Simulation summary

[HISS] interstitial H in amorphous In-Ga-Zn-O with an In:Ga:Zn atomic ratio of 3:2:1, EF at CBM, ½H2 as reference state, 174-atom structure no. 1 (remark: a learned potential made the glass; the activation energy is too high, to judge by measurements): formation plus migration energy for long-range diffusion, from the lowest-energy site, charge state +1 = 0.56 eV